With TM, we obtain for Gd substituting for Zr in monoclinic ZrO2 (P21/c) (1 in 8) a total magnetization of the cell of 6 μ_B and a highest spin moment of any atom of 6.694 μ_B.
With DFT-PBEsol, we obtain for Ta substituting for Ti in TiCu2 (Fd-3m) (1 in 8) (remark: doubtful) a total magnetization of the cell of 13.15 μ_B.